r²SCAN gives orthorhombic Pd4Pt2Cu2Co (space group Imm2, No. 44) a net moment of 0.35 μB/atom.